Simulation summary

| formula | symmetry | case | theory | remark | result |
|---|---|---|---|---|---|
| rhombohedral Ca₃RuO₆ (112̄0) surface | No. 148 | top layer half a layer of O, then Ca, 2 O, Ca, 2 O, 2 Ru, 2 O, Ca, 2 O, Ca, 2 O and 2 Ca and, on the other side, top layer half a layer of O, then 2 Ca, 2 O and Ca | r²SCAN | - | average surface energy 0.95 J/m²; isotropic part of the mean tensile surface stress 0.1 N/m |
| alpha-sodium ferrite (101̄4) surface | No. 166 | top layer O, then NaFe, from the bulk band edges | HSE06 | - | IP 5.51 eV |
| monoclinic ordered Mg₀.₂₅Zn₀.₇₅S (001) surface | No. 6 | top layer MgS, then ZnS, from the bulk band edges | HSE06 | - | CBM depth below vacuum 2.85 eV |
| LiSmCu2P2 | P-3m1 | neutral P vacancy, P-rich | r²SCAN | - | defect formation energy 3.30 eV |
| monoclinic ordered Hf₀.₅Zr₀.₅O₂ | No. 7 | Ga_Hf-Si_Hf pair, an ordered alloy | HSE06 | - | metastable transition level ε(-/2-) measured from the VBM 5.30 eV; metastable transition level ε(-/2-) measured down from the CBM 0.28 eV |
| AgC2N3 | P3121 | (11-20) surface, ending in AgC2N4 (out of Ag3C2N4) over 2 C, 2 N, Ag3C2N4 and 2 C, from the bulk band edges | r2SCAN+rVV10 | - | IP 6.76 eV |
| Gd4GeO8 | Pnma | (010) surface, ending in half a plane of O over half a plane of Gd, half a plane of Gd, half a plane of O and O | r²SCAN | - | E − E_VBM of occupied surface states 0.45 eV; lowest empty surface level below the bottom of the conduction band 0.56 eV; mean of the two principal surface stresses (tension positive) 0.8 N/m |
| half-Heusler TiIrSb | F-43m | (111) surface, ending in Sb over Ir, from the bulk band edges | HSE06 | - | CBM depth below vacuum 3.28 eV |
| Sr2CoOsO6 | I4/m | (101) surface, ending in half a plane of Co over O | r²SCAN | - | magnetization integrated within the sphere around each topmost Co atom 2.29 Bohr magnetons; magnetization integrated within the sphere around each topmost Os atom 0.75 Bohr magnetons |
| orthorhombic AgPdGaO₄ (001) surface | No. 74 | top layer half a layer of Ag, then 2 O, from the bulk band edges | HSE06 | - | IP 6.03 eV |
| trigonal La₆TiGe₂S₁₄ (101̄0) surface | No. 143 | top layer S, then S and La | r²SCAN | - | average surface energy 0.66 J/m²; isotropic part of the mean tensile surface stress 0.9 N/m |
| monoclinic WNi₄P₁₆ (001) surface | No. 15 | top layer P, then P and NiP | r²SCAN | - | vacuum work function 5.22 eV |
| wurtzite AlN | P63mc | Mg on Al's site next to a vacancy of Al | PBE0 | Mg_Al–v_Al(+2) can rearrange into a lower defect; the host may rearrange around Mg_Al–v_Al(+2); Mg_Al–v_Al can rearrange into a lower defect | metastable transition level ε(2+/+) measured from the VBM 0.77 eV |
| orthorhombic MgCd₂Se₂S | No. 36 | V_S× defect, S-rich | r2SCAN+rVV10 | - | formation energy before geometry optimization 4.28 eV; total moment difference (final − initial) 0.0 Bohr magnetons |
| hexagonal Sm₃MnAlS₇ (112̄0) surface | No. 173 | top layer half a layer of S, then S (out of SmS₂), Sm, SmS (out of SmS₂), half a layer of S and Sm, from the bulk band edges | r²SCAN | 4f levels left out | CBM depth below vacuum 4.08 eV |
| Y3O4Br | Cmcm | interstitial O, in the growth that favours it most | r2SCAN with HSE06 band edges | further charges may be stable | formation energy at the VBM for charge state 0 2.26 eV; formation energy at the VBM for charge state -1 5.19 eV; formation energy at the VBM for charge state -2 7.93 eV |